Computed values

With PBE, we obtain for NiSi<sub>2</sub>Zr [P4/mmm, No. 123] (in the TiNiSi<sub>2</sub> lattice) an average DOS within approximately ±0.2 eV of the Fermi level of 0.396 states/eV per atom, an average band velocity magnitude at E<sub>F</sub> of 5.124 10⁵ m/s and a maximum local spin moment of 0.000 μ_B.
Calculations on Bi<sub>2</sub>GaTl [P4/mmm, No. 123] (+1.6% [100] uniaxial strain, lateral dimensions fixed) with PET-OMat-S (machine-learned potential) yield an E<sub>strain</sub> of 1.433 meV per atom and a stress along the uniaxial loading direction (positive for tension) of 0.971 GPa.
With LDA, we obtain for Ba2InSbSe5 [Cmc21] (+3% biaxial strain in the (001) plane, other dimensions held) (remark: doubtful) an E<sub>strain</sub> of 14.92 meV per atom.
With PBEsol, we obtain for HfN<sub>7</sub>Ti<sub>6</sub> [I4/mmm, No. 139] (-2% (001) biaxial strain) a computed bandgap of 0.00 eV.